Simulation summary

compound	symmetry	case	method	remark	result
NbMo5	Cmmm	(010) facet, 8.9 Å film	GGA-PBEsol	-	surface energy 3.00 J/m²
Ti2WSe3Te3	-	sheet	GGA-PBE	-	density of states within about 0.4 eV of the Fermi level 0.706 states/eV per atom
PtTe	R-3m	2D form, 1 layer	DFT-LDA	-	work function 4.86 eV
hcp magnesium metal	P63/mmc	(10-10) facet, 16.5 Å film	PBE+D3(BJ)	-	density of states within about 0.2 eV of the Fermi level 0.478 states/eV per atom
β-germanium monotelluride	-	(100) facet, 12.0 Å film	r²SCAN	-	ionization potential 4.20 eV
Ba2Cl3F	Pmc21	-	GGA-PBEsol	-	volume 25.3 Å³ per atom
Si3C	R-3m	S substituting for C, 1 in 8	r²SCAN	doubtful: the cell, or its vacuum, may be too small for this result	substitution energy -0.55 eV
TlSbPBr	R3m	-	GGA-PBEsol	-	density of states within about 0.4 eV of the Fermi level 0.139 states/eV per atom
NiPt	R-3m	(10-10) surface, 4.6 Å film	GGA-PBEsol	-	density of states within about 0.2 eV of the Fermi level 1.817 states/eV per atom; spin polarisation near the Fermi level -55.05 %; largest spin moment on one atom 0.886 μB
NbWS2Se2	P-6m2	neutral Se-on-W antisite, 24-atom cell	r2SCAN+rVV10	-	density of states within about 0.4 eV of the Fermi level 0.474 states/eV per atom
Sn2Hf3GeSi2O16	Pmm2	-	GGA-PBEsol	-	volume 10.8 Å³ per atom
ZrHfO4	I-4m2	(100) facet, 6.0 Å film	GGA-PBEsol	doubtful: it includes the strain energy of another functional's geometry	surface energy 1.05 J/m²